formula & symmetry & functional & incompressibility [GPa] \\
\hline
CdSn$_{2}$As$_{2}$ & R$\bar{3}$m & r2SCAN+rVV10 & 59 \\
Cu4CdZnSn2S8 & P-42m & r²SCAN & 74 \\